## α-AlF3(11-20), reaction Al* + F* + HI(g) → AlI* + HF(g) at a top Al atom (originally bonded to 5 F), 1.39 nm² cell
rev-vdW-DF2//r2SCAN+rVV10 results
remark: not checked against measurements
reaction energy of the ligand's uptake: 0.38 eV